DFT results

| crystal | case | functional | remark | result |
|---|---|---|---|---|
| α-cristobalite SiO$_2$(101) at a single-silanol coverage of 4.9 groups/nm² | etch step (*O)3ZrF + HCl(g) → (*O)2ZrClF···*OH (HCl adding across the Zr-O back bond; Zr in place of the reacting Si atom), 1.63 nm² cell | r²SCAN+rVV10 | this method missed its lab check on barriers | transition state energy E$_{TS}$ referenced to the free reactants -0.28 eV; back-reaction barrier 0.47 eV |
| gaseous CHCl2Br⁻ | doublet, in loosely held pieces, anion of: bromodichloromethane | ωB97X-D3(BJ) | - | ZPE 0.442 eV; smallest harmonic wavenumber 39 cm⁻¹; highest vibrational frequency in the harmonic approximation 3016 cm⁻¹ |